r²SCAN gives an O atom (bonded to 1 In, 1 Ga and 1 Zn; 2.87 Å from the defect) at an O vacancy (charge +2; the missing O was bonded to 1 In, 1 Ga and 2 Zn; nearest metals Zn at 2.1 Å, Zn at 2.3 Å, In at 2.5 Å, Zn at 3.0 Å and Ga at 3.1 Å) in a-InGaZnO₄ (cooling rate 3 K/ps) (remark: not checked against measurements; a learned potential made the glass; includes a lasting rearrangement of the glass; without the cell's charged background, about 0.2 eV higher per unit of positive charge; with the core hole its sign may differ) an initial-state O 1s binding-energy shift (relative to its element's mean in the defect-free film) of 0.00 eV and an initial-state O 1s binding-energy shift (relative to the same atom without the defect) of 0.26 eV.